Simulation summary

gaseous IrF(CO)2, name: dicarbonylfluoroiridium by binary-encounter-Bethe (BEB) theory on G0W0 levels//ωB97X-D3(BJ) (remark: not checked against measurements) => ionization rate constant Kiz for Maxwellian electrons at Te = 2 eV 2.7e-16 m³/s, ionization rate constant Kiz for Maxwellian electrons at Te = 3 eV 2.2e-15 m³/s, ionization rate constant Kiz for Maxwellian electrons at Te = 5 eV 1.4e-14 m³/s, ionization rate constant Kiz for Maxwellian electrons at Te = 10 eV 7.8e-14 m³/s
gaseous Al(SiH3)Cl, name: chloro(silyl)aluminium by binary-encounter-Bethe (BEB) theory on G0W0 levels//ωB97X-D3(BJ) (remark: not checked against measurements) => ionization rate constant Kiz for Maxwellian electrons at Te = 2 eV 6.1e-16 m³/s, ionization rate constant Kiz for Maxwellian electrons at Te = 3 eV 4e-15 m³/s, ionization rate constant Kiz for Maxwellian electrons at Te = 5 eV 2.3e-14 m³/s, ionization rate constant Kiz for Maxwellian electrons at Te = 10 eV 1e-13 m³/s
gaseous Se(NMe2)(OH), name: (dimethylamido)(hydroxo)selenium by binary-encounter-Bethe (BEB) theory on G0W0 levels//ωB97X-D3(BJ) (remark: not checked against measurements) => ionization rate constant Kiz for Maxwellian electrons at Te = 2 eV 5.4e-16 m³/s, ionization rate constant Kiz for Maxwellian electrons at Te = 3 eV 3.7e-15 m³/s, ionization rate constant Kiz for Maxwellian electrons at Te = 5 eV 2.2e-14 m³/s, ionization rate constant Kiz for Maxwellian electrons at Te = 10 eV 1e-13 m³/s
gaseous SbMe, name: methylantimony by binary-encounter-Bethe (BEB) theory on G0W0 levels//ωB97X-D3(BJ) (remark: not checked against measurements) => ionization rate constant Kiz for Maxwellian electrons at Te = 2 eV 7.5e-16 m³/s, ionization rate constant Kiz for Maxwellian electrons at Te = 3 eV 4.3e-15 m³/s, ionization rate constant Kiz for Maxwellian electrons at Te = 5 eV 2.1e-14 m³/s, ionization rate constant Kiz for Maxwellian electrons at Te = 10 eV 8.1e-14 m³/s
gaseous Si(NiPr2), name: (diisopropylamido)silicon by binary-encounter-Bethe (BEB) theory on G0W0 levels//ωB97X-D3(BJ) (remark: not checked against measurements) => ionization rate constant Kiz for Maxwellian electrons at Te = 2 eV 1.5e-15 m³/s, ionization rate constant Kiz for Maxwellian electrons at Te = 3 eV 8e-15 m³/s, ionization rate constant Kiz for Maxwellian electrons at Te = 5 eV 4e-14 m³/s, ionization rate constant Kiz for Maxwellian electrons at Te = 10 eV 1.8e-13 m³/s
gaseous TiF2(NMe2)2, name: bis(dimethylamido)difluorotitanium by binary-encounter-Bethe (BEB) theory on G0W0 levels//ωB97X-D3(BJ) (remark: not checked against measurements) => ionization rate constant Kiz for Maxwellian electrons at Te = 2 eV 4.9e-16 m³/s, ionization rate constant Kiz for Maxwellian electrons at Te = 3 eV 3.8e-15 m³/s, ionization rate constant Kiz for Maxwellian electrons at Te = 5 eV 2.5e-14 m³/s, ionization rate constant Kiz for Maxwellian electrons at Te = 10 eV 1.4e-13 m³/s
gaseous IrMe(CO)4, name: tetracarbonyl(methyl)iridium by binary-encounter-Bethe (BEB) theory on G0W0 levels//ωB97X-D3(BJ) (remark: not checked against measurements) => ionization rate constant Kiz for Maxwellian electrons at Te = 2 eV 5.8e-16 m³/s, ionization rate constant Kiz for Maxwellian electrons at Te = 3 eV 4.2e-15 m³/s, ionization rate constant Kiz for Maxwellian electrons at Te = 5 eV 2.6e-14 m³/s, ionization rate constant Kiz for Maxwellian electrons at Te = 10 eV 1.4e-13 m³/s